First-principles data

Formula & Space group & System & Functional & Remark & Mean distance from the Cd site to its first shell of neighbours [Å] \\
\hline
tetragonal Cd4S2TeSe & P4mm & - & rVV10 & doubtful: the result may have an error that comes from the set-up or the analysis & 2.806 \\
monoclinic Cd4SnSiO8 & P2/m & - & DFT (PBE) & doubtful: the result may have an error that comes from the set-up or the analysis & 2.330 \\
rhombohedral Cd2SnGeO6 & R3 & in the Zn2SnGeO6 lattice & DFT-LDA & doubtful: the result may have an error that comes from the set-up or the analysis & 2.151 \\
monoclinic Cd2YNbO6 & Cc & - & r2SCAN meta-GGA & - & 2.275 \\